| compound | symmetry | method | first-step silicon uptake by weight of starting material [%] |
|---|---|---|---|
| HfZrO4 | P2/c, no. 13 | r2SCAN | 16.8 |